Computed values

1. Pnma ThS2(001) on Fdd2 Sr3P4(010): r2SCAN+rVV10 with HSE06 band edges VBM of ThS2 relative to Sr3P4 -0.783 eV, CBM of ThS2 relative to Sr3P4 -0.636 eV
2. Ta2B (001) [I4/mcm]/BeS (110) [F-43m] junction: r2SCAN+rVV10 (remark: this method failed a lab check: work of separation) interfacial work of separation 1.94 J m-2
3. film of La2Pd2O5 (100) [P42/m] on MoS2 (0001) [P63/mmc]: r2SCAN+rVV10 with HSE06 band edges VBM of La2Pd2O5 relative to MoS2 -0.250 eV, CBM of La2Pd2O5 relative to MoS2 1.16 eV
4. P63/mmc Nb2AlC(0001) on Fm-3m MgO(100): r2SCAN+rVV10 with HSE06 band edges (remark: this method failed a lab check: a barrier's change between two metals on one substrate) φ_Bn 2.68 eV, φ_Bp 4.01 eV
5. film of ZrO2 (110) [P21/c] on Ba2HfS4 (101) [I4/mmm]: r2SCAN+rVV10 with HSE06 band edges VBM of ZrO2 relative to Ba2HfS4 -1.51 eV, CBM of ZrO2 relative to Ba2HfS4 2.07 eV
6. R3m KBrO3(11-20) on P42/mnm TiO2(100): r2SCAN+rVV10 interfacial work of separation 0.576 J m-2, minimum atom–atom distance between film and substrate 2.16 angstrom, interfacial dipole -2.04 eV
7. NdZn (110) [Pm-3m]/Mg3Nb6O11 (11-20) [P-3m1] junction: r2SCAN+rVV10 minimum atom–atom distance between film and substrate 2.22 angstrom, interfacial dipole -0.0900 eV
8. Fddd RuAl2(111) on F-43m ZnTe(110): r2SCAN+rVV10 with HSE06 band edges VBM of RuAl2 relative to ZnTe 0.791 eV, CBM of RuAl2 relative to ZnTe -0.649 eV
9. film of PbSe (100) [Fm-3m] on KMgH3 (110) [Pm-3m]: r2SCAN+rVV10 with HSE06 band edges VBM of PbSe relative to KMgH3 1.48 eV, CBM of PbSe relative to KMgH3 -1.83 eV
10. ML PtSe2 contacted by Ru (11-20): r2SCAN+rVV10 (remark: the sheet didn't stay whole) rigid work of separation 4.38 J m-2, out-of-plane spacing between the 2D layer and the electrode 1.54 angstrom, contact work function 4.45 eV, E_vac(with sheet) − E_vac(without sheet) 0.697 eV
11. Pa-3 PtAs2(100) on C2/m Ga2O3(100): r2SCAN+rVV10 with HSE06 band edges VBM of PtAs2 relative to Ga2O3 2.52 eV
12. monolayer WSe2 on Ru(10-11): r2SCAN+rVV10 rigid work of separation 1.30 J m-2, out-of-plane spacing between the 2D layer and the electrode 2.30 angstrom, contact work function 5.04 eV, E_vac(with sheet) − E_vac(without sheet) -0.713 eV